{"compound": "GeVO3", "space_group": "R-3", "system": "start: HSE06", "method": "spin-polarised G₀W₀@HSE06", "HSE06+G0W0 offset of the lowest empty d level above the conduction band minimum [eV]": 1.49}